Computed values

* rhombohedral Re₃Ru₂OsB₉ in R3m: r²SCAN crystallographic density D_x 12.19 g/cm^3, energy above the convex hull of competing phases 72 meV per atom, atomisation energy per atom 6.94 eV/atom, total density of states (TDOS) at E_F 0.25 per eV per atom
* orthorhombic Ag₂CdTiS₄ in Pmn2₁: r2SCAN+rVV10 crystallographic density D_x 4.56 g/cm^3, energy above the convex hull of competing phases 36 meV per atom, atomisation energy per atom 3.87 eV/atom
* orthorhombic Ba₂Zn₅O₇ in Cmc2₁: r²SCAN crystallographic density D_x 6.19 g/cm^3, energy above the convex hull of competing phases 35 meV per atom, atomisation energy per atom 4.20 eV/atom
* hexagonal RbTi₃Bi₅ in P6/mmm: r2SCAN+rVV10 crystallographic density D_x 7.96 g/cm^3, energy above the convex hull of competing phases -60 meV per atom, atomisation energy per atom 3.51 eV/atom, total density of states (TDOS) at E_F 0.50 per eV per atom
* orthorhombic Ti₂Nb₃Co₄CuGe₅ in Pnma: r²SCAN crystallographic density D_x 8.20 g/cm^3, energy above the convex hull of competing phases 62 meV per atom, atomisation energy per atom 5.18 eV/atom, total density of states (TDOS) at E_F 0.39 per eV per atom
* Re4Co3Ru in P-6m2: r²SCAN crystallographic density D_x 16.14 g/cm^3, energy above the convex hull of competing phases 145 meV per atom, atomisation energy per atom 6.22 eV/atom, total density of states (TDOS) at E_F 0.76 per eV per atom
* monoclinic BeB₆C in C2/m: r²SCAN crystallographic density D_x 2.53 g/cm^3, energy above the convex hull of competing phases -39 meV per atom, atomisation energy per atom 6.26 eV/atom
* rhombohedral GeVO₃ in R-3: r2SCAN+U crystallographic density D_x 5.62 g/cm^3, energy above the convex hull of competing phases 81 meV per atom
* rhombohedral Zr₂H₃S₂ in R3m: r²SCAN crystallographic density D_x 4.90 g/cm^3, energy above the convex hull of competing phases 60 meV per atom, atomisation energy per atom 4.55 eV/atom, total density of states (TDOS) at E_F 0.53 per eV per atom
* RuOs2Al2Ge3 in P-4n2: r²SCAN crystallographic density D_x 10.55 g/cm^3, atomisation energy per atom 5.48 eV/atom
* tetragonal Re₄Al₃ in P4/nmm: r²SCAN crystallographic density D_x 13.87 g/cm^3, energy above the convex hull of competing phases 9 meV per atom, atomisation energy per atom 6.18 eV/atom, total density of states (TDOS) at E_F 0.29 per eV per atom
* Fe4Co3Ni in Im-3m: r²SCAN crystallographic density D_x 8.38 g/cm^3, energy above the convex hull of competing phases 43 meV per atom, atomisation energy per atom 4.83 eV/atom, total density of states (TDOS) at E_F 0.77 per eV per atom
* ScNb2N2H in P-3m1: r²SCAN crystallographic density D_x 6.81 g/cm^3, energy above the convex hull of competing phases -6 meV per atom, atomisation energy per atom 6.15 eV/atom, total density of states (TDOS) at E_F 0.11 per eV per atom
* trigonal Zn₃NiTi₂O₉ in P3c1: r²SCAN crystallographic density D_x 5.56 g/cm^3, energy above the convex hull of competing phases 88 meV per atom, atomisation energy per atom 5.03 eV/atom
* hexagonal Ti₃C₂Se in P6₃/mmc: r²SCAN crystallographic density D_x 5.56 g/cm^3, energy above the convex hull of competing phases 7 meV per atom, atomisation energy per atom 6.43 eV/atom, total density of states (TDOS) at E_F 0.21 per eV per atom
* trigonal YTh₂H₆ in P-3m1: PBEsol crystallographic density D_x 8.12 g/cm^3, energy above the convex hull of competing phases 9 meV per atom, total density of states (TDOS) at E_F 0.21 per eV per atom
* trigonal Sr₂B₃C₁₂PN₃ in P321: r²SCAN crystallographic density D_x 2.87 g/cm^3, energy above the convex hull of competing phases 3 meV per atom, atomisation energy per atom 6.83 eV/atom, total density of states (TDOS) at E_F 0.14 per eV per atom
* tetragonal TlCdZn₂O₄ in I-42m: r²SCAN crystallographic density D_x 7.31 g/cm^3, energy above the convex hull of competing phases 129 meV per atom, atomisation energy per atom 3.35 eV/atom, total density of states (TDOS) at E_F 0.41 per eV per atom
* orthorhombic Ba₇Cd₂Zn₄Hf₄O₂₁ in Cmmm: r²SCAN crystallographic density D_x 7.25 g/cm^3, atomisation energy per atom 5.60 eV/atom
* monoclinic HfTi₃N₅ in C2/m: r²SCAN crystallographic density D_x 7.12 g/cm^3, energy above the convex hull of competing phases 29 meV per atom, atomisation energy per atom 6.72 eV/atom, total density of states (TDOS) at E_F 0.26 per eV per atom
* tetragonal NiTaO₄ in I4₁md: r2SCAN+U crystallographic density D_x 7.83 g/cm^3, energy above the convex hull of competing phases 90 meV per atom
* cubic TiIr₂Be in Fm-3m: PBEsol crystallographic density D_x 14.32 g/cm^3, energy above the convex hull of competing phases -26 meV per atom, total density of states (TDOS) at E_F 0.03 per eV per atom
* Y3AlTe4Se2 in Cmc21: r2SCAN+rVV10 crystallographic density D_x 5.32 g/cm^3, energy above the convex hull of competing phases 33 meV per atom, atomisation energy per atom 4.74 eV/atom
* monoclinic SiP₄SeCl₂ in P2₁/c: r2SCAN+rVV10 crystallographic density D_x 2.40 g/cm^3, energy above the convex hull of competing phases 44 meV per atom, atomisation energy per atom 3.56 eV/atom
* monoclinic Zn₂Pt₂GeO₈ in C2/m: r²SCAN crystallographic density D_x 8.21 g/cm^3, energy above the convex hull of competing phases 88 meV per atom, atomisation energy per atom 4.29 eV/atom
* YSi3O in P-3m1: r²SCAN crystallographic density D_x 3.42 g/cm^3, energy above the convex hull of competing phases 9 meV per atom, atomisation energy per atom 5.61 eV/atom
* tetragonal CoIr₄ in I4/m: r²SCAN crystallographic density D_x 20.15 g/cm^3, energy above the convex hull of competing phases 6 meV per atom, atomisation energy per atom 6.64 eV/atom, total density of states (TDOS) at E_F 0.77 per eV per atom
* α-CdP₂: r2SCAN+rVV10 crystallographic density D_x 4.18 g/cm^3, energy above the convex hull of competing phases -29 meV per atom, atomisation energy per atom 2.98 eV/atom [experiment: density 4.19 g/cm³ (α, single crystal, directly measured density)]
* orthorhombic LaSn₃ in Cmcm: LDA crystallographic density D_x 7.46 g/cm^3, energy above the convex hull of competing phases 57 meV per atom, total density of states (TDOS) at E_F 0.37 per eV per atom
* trigonal LiBiS₂ in P3m1: r²SCAN crystallographic density D_x 4.94 g/cm^3, energy above the convex hull of competing phases 6 meV per atom, atomisation energy per atom 3.29 eV/atom
* monoclinic LuNb₅C₆ in C2/m: r²SCAN crystallographic density D_x 8.48 g/cm^3, energy above the convex hull of competing phases -8 meV per atom, atomisation energy per atom 7.51 eV/atom, total density of states (TDOS) at E_F 0.29 per eV per atom
* cubic Li₃MgPd₄Be₁₆ in P-43m: r²SCAN crystallographic density D_x 4.36 g/cm^3, energy above the convex hull of competing phases 9 meV per atom, atomisation energy per atom 3.78 eV/atom, total density of states (TDOS) at E_F 0.25 per eV per atom